Formula; System; Method; Remark; Height above the adsorbate-free surface's top heavy atom [Å]
clean (110) surface of RuAl; "Mo atom (in Cl2MoO2; bonded to 2 O and 2 Cl, and to 2 Ru of the surface) of reacted MoO2Cl2 (split into Cl2MoO (on Al and Ru) and O (on Al and Ru)), at a coverage of 1.00/nm²"; r2SCAN+rVV10; other products may be lower; 2.0
Ir(111), with a quarter layer of O in fcc hollows (2×2); "Cl atom (bonded to W; Cl-W 2.26 Å; one of 2 alike) of intact adsorbed WCl5, coverage 0.98 per nm²"; r2SCAN+rVV10; a bond of the surface opens; 3.3
clean Cu(111); "F atom (bonded to Mo; F-Mo 1.83 Å; one of 2 alike) of intact adsorbed MoF6, at a coverage of 1.14/nm²"; r2SCAN+rVV10; -; 4.2
dehydrated amorphous SiO2 surface exposing strained silicon atoms and bearing 1.4 free OH groups per square nanometer; "Cl atom (bonded to Mo; Cl-Mo 2.24 Å) of intact adsorbed MoOCl4, at a coverage of 0.69/nm²"; r2SCAN+rVV10; "one small patch, and a learned potential made the glass; the surface is metastable, as it has a lower form; at best metastable, as a reacted form is lower"; 2.2
bare α-Al2O3 (0001) substrate; "Cl atom (bonded to Al of the surface; Cl-surface Al 2.13 Å) of reacted SiH2Cl2 (split into SiH2 (on O) and 2 × Cl (on Al)), at a coverage of 0.73/nm²"; r2SCAN+rVV10; other products may be lower; 2.7
uncovered (111) face of CoSi2 with a terminal silicon–cobalt–silicon trilayer; "C atom (in C4CoO4; bonded to O and Co; C-O 1.14 Å, C-Co 1.78 Å; one of 4 alike) of reacted Co2(CO)8 (split into 2 × C4CoO4 (on Co and Si)), at a coverage of 0.91/nm²"; r2SCAN+rVV10; other products may be lower; 3.5
dimerized Si(100) (2×1) fully covered by OH/H pairs, one per dimer, with the OH groups in line along one side of the row; "N atom (bonded to 2 C and Ta; N-C 1.45 to 1.46 Å, N-Ta 1.98 Å) of intact adsorbed Ta(NMe2)5, at a coverage of 0.85/nm²"; r2SCAN+rVV10; -; 4.5
TiO2(001) (anatase, hydroxylated, terminal OH at 4.7 nm⁻²); "N atom (in C11H24HfN3; bonded to 2 C and Hf; N-C 1.45 Å, N-Hf 2.08 Å) of reacted HfCp(NMe2)3 (turned into C11H24HfN3 (with H from the slab, on O)), at a coverage of 0.78/nm²"; r2SCAN+rVV10; "the real surface's full reconstruction is left out; other products may be lower"; 4.3
clean Ru(0001); "N atom (in C8H24N4Ta; bonded to 2 C and Ta, and to Ru of the surface; N-C 1.46 Å, N-Ta 2.32 Å, N-surface Ru 2.15 Å) of reacted Ta(NMe2)5 (split into C8H24N4Ta (on Ru) and C2H6N (on Ru)), at a coverage of 0.99/nm²"; r2SCAN+rVV10; other products may be lower; 2.2
clean W(110); "C atom (in C5MoO5; bonded to O and Mo, and to 3 W of the surface; C-O 1.31 Å, C-Mo 2.17 Å, C-surface W 2.20 to 2.32 Å) of the adsorbed product of the step Mo(CO)6 → Mo(CO)5* + CO*, at a coverage of 0.88/nm²"; r2SCAN+rVV10; the product may have lower forms; 1.6
hydroxylated (-111) surface of monoclinic HfO2 with 2.3 terminal and 2.3 bridging OH groups per nm²; "F atom (bonded to C; F-C 1.31 Å) of intact adsorbed hexafluorobutadiene, at a coverage of 0.76/nm²"; r2SCAN+rVV10; a bond of the surface opens; 2.7
bare NiAl(110); "N atom (bonded to 2 C and Sn, and to Al of the surface; N-C 1.47 Å, N-Sn 2.45 Å, N-surface Al 1.98 Å; one of 2 alike) of intact adsorbed Sn(NMe2)4, coverage 1.08 per nm²"; r2SCAN+rVV10; partly dissociated, with a bond stretched by over 18%; 2.3
β-Si3N4 (0001) with surface densities of 6.0 nm⁻² for NH2 and 6.0 nm⁻² for NH; "Cl atom (in Cl4H5HfN3Ta; bonded to Ta; Cl-Ta 2.42 Å; one of 3 alike) of the adsorbed product of the step Hf-N-H* + TaCl5 → Hf-N-TaCl4* + HCl (earlier: HfCl4 binds at N-H and loses Cl as HCl, then NH3 replaces the grafted group's Cl with NH2, releasing HCl (three times)), at a coverage of 0.67/nm²"; r2SCAN+rVV10; the product may have lower forms; 3.4
clean Co(0001); Xe atom (no bond to the surface) of reacted XeF2 (split into Xe (with no bond to the surface) and 2 × F (on Co)), at a coverage of 1.19/nm²; r2SCAN+rVV10; other products may be lower; 3.3
hydroxyl-covered monoclinic ZrO2(-111) with a bridging OH density of 4.5 × 10¹⁴ cm⁻²; "F atom (bonded to Zr of the surface; F-surface Zr 1.99 Å; one of 2 alike) of reacted NF3 (split into NO (with O from the slab, with no bond to the surface) and 3 × F (on Zr)), at a coverage of 0.75/nm²"; r2SCAN+rVV10; other products may be lower; 0.7
bare C54-TiSi2(001); "N atom (in C8H24N4Ta; bonded to 2 C and Ta; N-C 1.44 to 1.46 Å, N-Ta 2.04 Å) of reacted Ta(NMe2)5 (split into C8H24N4Ta (on Si and Ti) and C2H6N (on Ti)), coverage 0.64 per nm²"; r2SCAN+rVV10; "the thin slab distorts; the surface is metastable, as it has a lower form; other products may be lower"; 2.9